[r2SCAN+rVV10] Mo(110), with half a layer of O in threefold hollows (2×1), reaction Ru(EtCp)2 → C14H17Ru* + H* (by C-H scission, with the H going to the surface's O; Ru(EtCp)2 = bis(ethylcyclopentadienyl)ruthenium), 1.12 nm² cell (remark: crowded by its periodic images): Bader partial charge on the reacting Mo atom in the transition-state structure = 0.35 e, Bader partial charge on the reacting O atom in the transition-state structure = -1.12 e, Bader partial charge on the reacting C atom in the transition-state structure = -0.37 e, Bader partial charge on the reacting H atom in the transition-state structure = 0.13 e